Simulation summary

CdSnGe₂O₆ (R3) was studied in rVV10 (remark: doubtful: it relaxed to a cell whose proportions differ from the given one's by over 8%), where its harmonic mean of the directional hole effective masses equals 1.263 m0, its G_H equals 25.07 GPa, its polycrystalline Young's modulus (Hill) equals 66.21 GPa, its single-crystal elastic constant C11 equals 202.1 GPa and its single-crystal elastic constant C12 equals 86.54 GPa.

Within DFT (r2SCAN), RbK3AuICl2 (Pm) (remark: doubtful) is found to have a harmonic mean of the directional hole effective masses of 1.679 m0.

Within r2SCAN+rVV10, SrPbBr3Cl (Pmm2) (remark: doubtful) is found to have a harmonic mean of the directional hole effective masses of 1.213 m0.

Within DFT (PBEsol), Zn₂CdC₃N₆ (C2/m) (remark: doubtful) is found to have a harmonic mean of the directional hole effective masses of 0.828 m0.

VCdI₄ (C2/m) was studied in rVV10, where its harmonic mean of the directional hole effective masses equals 1.786 m0, its G_H equals 10.58 GPa, its polycrystalline Young's modulus (Hill) equals 27.37 GPa, its maximum site-projected spin moment equals 2.707 μ_B and its VRH Poisson's ratio equals 0.294.

Within TASK, BeSeO₄ (beryllium selenate) (I-4) (remark: doubtful) is found to have a harmonic mean of the directional hole effective masses of 3.396 m0.

Within OFR2, Mg₃NbSbO₈ (R3m) (remark: doubtful) is found to have a harmonic mean of the directional hole effective masses of 1.286 m0.

Within DFT (PBEsol), Ba2SrB2O6 (R-3m) (remark: doubtful) is found to have a harmonic mean of the directional hole effective masses of 1.656 m0.

ordered ZnSe₀.₅Te₀.₅ (P3m1) was studied in r2SCAN+rVV10+SOC, where its harmonic mean of the directional hole effective masses equals 0.245 m0.

TiSiO4 (Pnc2) was studied in rMS-RPBEl, where its harmonic mean of the directional hole effective masses equals 1.459 m0.

RbCdPO₄ (I-4) was studied in TASK (remark: doubtful), where its harmonic mean of the directional hole effective masses equals 5.455 m0.

Within DFT (PBEsol), Cs₅AuO₂Te (P4/mmm) (remark: doubtful) is found to have a harmonic mean of the directional hole effective masses of 1.726 m0.

HfV₂WO₁₀ (P4) was studied in PBEsol+U (remark: doubtful), where its harmonic mean of the directional hole effective masses equals 0.591 m0.

Within MGGAC, KBeN (Cmce) (remark: doubtful) is found to have a harmonic mean of the directional hole effective masses of 1.392 m0.

Within DFT (PBEsol), PbCd4SeTe4 (R3m) is found to have a harmonic mean of the directional hole effective masses of 0.301 m0.

RbKCa₂Sb₂ (P4mm) was studied in DFT (r2SCAN) (remark: doubtful), where its harmonic mean of the directional hole effective masses equals 2.467 m0.

Within DFT (PBEsol), LaSi2NbO8 (I-4m2) (remark: doubtful) is found to have a harmonic mean of the directional hole effective masses of 1.244 m0.

Within DFT (PBEsol), ScAgS2 (P-421m) is found to have a harmonic mean of the directional hole effective masses of 0.515 m0, a G_H of 37.55 GPa, a polycrystalline Young's modulus (Hill) of 97.50 GPa, a single-crystal elastic constant C11 of 125.6 GPa and a single-crystal elastic constant C12 of 55.04 GPa.

Within DFT (r2SCAN), Al₂NP (Cm) (remark: doubtful) is found to have a harmonic mean of the directional hole effective masses of 0.479 m0.

Cd3BiBr2Cl (Pm) was studied in TASK, where its harmonic mean of the directional hole effective masses equals 0.192 m0.

Within PBEsol+D3(BJ), BeAl₂Te₄ (I-4) (remark: doubtful) is found to have a harmonic mean of the directional hole effective masses of 0.326 m0.

Pb₂LaNbO₆ (I4/m) was studied in vdW-DF, where its harmonic mean of the directional hole effective masses equals 0.690 m0.

Within DFT (r2SCAN), SrTeF6 (C2/m) (remark: doubtful) is found to have a harmonic mean of the directional hole effective masses of 1.265 m0.

Ca2PbI6 (C2/m) was studied in MS1, where its harmonic mean of the directional hole effective masses equals 1.051 m0.